{"formula": "short-circuited metal-insulator-metal stack (metal: Mo(110), insulator: wurtzite Al0.67Sc0.33N(0001))", "case": "8 cation planes thick, ordered alloy with zigzag chains of the rarer cation, bcc Mo strained to fit the film, abrupt single-domain model, with Hf in place of all the outermost cations at its top interface, polarized away from the top interface, planes counted from the interface that the polarization points away from", "xc": "r²SCAN+rVV10", "remark": "not checked against measurements", "layer-resolved out-of-plane cation–anion polar shift (cation layer 7) [Å]": 0.52, "layer-resolved out-of-plane cation–anion polar shift (cation layer 8) [Å]": 0.55}